Calculated properties

Calculations on SnSiO4 (I41/amd) with r²SCAN yield an electronic permittivity by r2SCAN of 3.59. With r²SCAN, we obtain for RbLaIn4I8 (I-4) an electronic permittivity by r2SCAN of 5.75.